Calculated properties

Co₄Ir(1 1 0) slab (I4/m, no. 87), thickness t = 7.9 Å | r²SCAN | mean nearest-neighbour distance 2.449 Å | separation of the film's two opposite outermost atomic planes 6.926 Å | smallest interatomic separation 2.413 Å
La2Pd2Sn, (100) film, about 12 Å thick (on the ordered crystal's own axes), with Sm for the outermost La | GGA-PBEsol | mean nearest-neighbour distance 2.873 Å | geometric thickness (center to center of the outermost atoms) 10.22 Å | first-neighbor distance from a substitutional site to the film's host atoms 2.926 Å